First-principles data

TiAuAl (I4mm) / PBEsol / density of states within about 0.4 eV of the Fermi energy 0.624 states/eV per atom
monoclinic Bi5Sb7 (No. 8) / PBEsol / lowest optical phonon frequency at Γ (imaginary shown as negative) 40.99 cm-1
tetragonal Mo5TiGe2 (No. 115), neutral Mo vacancy (VMo) (next to 4 Ge, 8 Mo and 2 Ti), 32-atom supercell / r²SCAN / density of states within about 0.4 eV of the Fermi energy 0.540 states/eV per atom
tetragonal Ru2CaP2 (No. 139) / SOGGA / density of states within about 0.4 eV of the Fermi energy 0.310 states/eV per atom
monoclinic WNbS2Se2 (No. 8), neutral S vacancy (VS) (site 4 of 4), 24-atom supercell / HSE06+D3(BJ) / density of states within about 0.4 eV of the Fermi energy 0.370 states/eV per atom
D019 Fe3Ga (P63/mmc), Mn substituting for Fe, 1 in 18 / optPBE-vdW / maximum site-projected spin moment 2.749 μB
La2RhAs2 (P63/mmc) / r2SCAN+rVV10 / density of states within about 0.2 eV of the Fermi energy 0.648 states/eV per atom
monoclinic Sc6S5 (No. 12) / r²SCAN / formation energy from the elements -1.97 eV/atom
orthorhombic GeS2 (No. 43), substitutional Pt impurity at the Ge site (PtGe) (site 2 of 2), 1 out of 12 / HSE06 / substitution energy E_sub 2.37 eV
KLiS, (100) film, about 13 Å thick / HSE06 / electron affinity (EA) 1.30 eV
Ba2ZnAgPb2 (C2/m) / PBEsol / formation energy from the elements -0.40 eV/atom
orthorhombic GaFe2Mn (No. 71), (010) surface, slab thickness = 10.0 Å / PBEsol+DMFT / largest long-lived d-shell local moment in the paramagnetic state 3.894 μB / largest instantaneous d-shell magnetic moment 3.978 μB